{"compound": "amorphous In-Ga-Zn oxide (In:Ga:Zn = 2:1:3)", "system": "Zn atom (bonded to 5 O; 2.41 Å from the defect) at interstitial H (charge +1; as a hydroxyl; nearest metals Zn at 2.2 Å, Zn at 2.4 Å, Zn at 2.4 Å, Zn at 2.5 Å and Zn at 3.2 Å)", "method": "r2SCAN", "remark": "such values missed their lab check; a learned potential made the glass; includes a lasting rearrangement of the glass", "quadrupole coupling C_Q of ⁶⁷Zn [MHz]": -20.6, "field-gradient asymmetry η": 0.83}